formula & symmetry & theory & result \\
\hline
La$_{2}$ThPN$_{5}$ & No. 140 & DFT-r2SCAN & ab-plane hole mass 0.61 m_0; hole effective mass along c 9.6 m_0 \\
Mg2MnTaN4 & P2/m & DFT-r2SCAN & average Bader volume of Mg 4.7 Å3; average Bader volume of Mn 8.1 Å3; average Bader volume of Ta 9.5 Å3; average Bader volume of N 13.6 Å3 \\
Dion–Jacobson phase CsSr$_{2}$Nb$_{3}$O$_{10}$ & - & DFT-r2SCAN & energy above the convex hull 0.0 meV/atom; crystal binding energy relative to isolated atoms 6.32 eV atom⁻¹; density ρ 5.17 g/cm³ \\
VP$_{4}$O$_{12}$ & No. 15 & r²SCAN+U & Curie-Weiss temperature θ$_{CW}$ -1.1 K \\
CuAgAu6 & P4/mmm & DFT-r2SCAN & ω$_{p}$ 7.61 eV; root mean square (RMS) electron velocity on the Fermi surface 11.7 ×10⁵ m/s; λ × ρ$_{0}$ 10.4 ×10⁻¹⁶ Ω m²; minimum plasma frequency 7.44 eV; largest principal value of ω$_{p}$ 7.70 eV; ρ$_{0λ}$ along the best axis 10.3 ×10⁻¹⁶ Ω m² \\
Tl$_{2}$AgPSe$_{4}$ & No. 82 & r²SCAN+rVV10 & ab-plane hole mass 0.40 m_0; hole effective mass along c 2.7 m_0 \\
W$_{3}$NiIr$_{4}$ & No. 139 & DFT-r2SCAN & CIE L* 83; CIE a* -1; b* 2; CIELAB chroma C* 2 \\
CsTiF$_{5}$ & No. 71 & DFT-r2SCAN & energy above the convex hull 72 meV/atom; crystal binding energy relative to isolated atoms 4.94 eV atom⁻¹; density ρ 2.98 g/cm³ \\
Ti$_{3}$AuAl$_{2}$ & No. 123 & DFT-r2SCAN & avg. Bader charge (Ti) 0.95 e; avg. Bader charge (Au) -1.26 e; avg. Bader charge (Al) -0.80 e \\
KNa$_{2}$PSe$_{4}$ & No. 114 & r²SCAN+SOC & valence-band spin-orbit splitting Δ$_{SO}$ 0.20 eV; energy separation of the spin-split valence bands 4 meV; linear spin-splitting coefficient for holes 0.10 eV Å; conduction-band spin splitting Δ$_{c}$ 0.00 meV \\
Yb$_{2}$PtGe$_{6}$ & No. 38 & DFT-r2SCAN & worst-axis ρ$_{0λ}$ 47.1 ×10⁻¹⁶ Ω m² \\
CsRbSe3 & Cmc21 & r²SCAN+rVV10 & energy above the convex hull 0.0 meV/atom; crystal binding energy relative to isolated atoms 2.94 eV atom⁻¹; density ρ 4.33 g/cm³ \\